| compound | case | functional | remark | result |
|---|---|---|---|---|
| CF3C(O)CHC(CF)O/Ru(0001) | - | RPBE//rev-vdW-DF2 | the same calculation in rev-vdW-DF2 missed its lab check | formation energy (against H2O(g), CH4(g), HF(g) and H2(g)) 10.70 eV |
| atomic boron adsorbed on molybdenum (110) | - | rev-vdW-DF2 | this method missed its lab check | formation energy (against BH3(g) and H2(g)) -0.97 eV |
| F_O in low-density a-InGaZnO4 (4.75 g/cm³) | O site with d(O–Ga) = 1.82 Å and d(O–In) = 2.06, 2.11 Å in the defect-free cell, ε_F at CBM, μ = ½E(F2) and ½E(O2) | HSE06 (relaxed in HSE06) | a learned potential made the glass; not checked against measurements; one site in one model; the ion has left its site, so it's more like an interstitial near a neutral vacancy | formation energy (charge -1) 0.45 eV |
| cyclo-CCHCHCHCH adsorbed on Rh(111) | - | RPBE//rev-vdW-DF2 | the same calculation in rev-vdW-DF2 missed its lab check | formation energy (against CH4(g) and H2(g)) 6.66 eV |
| CHC(CF3)O/Ir(211) | - | rev-vdW-DF2 | this method missed its lab check | formation energy (against CH4(g), H2O(g), HF(g) and H2(g)) 4.09 eV |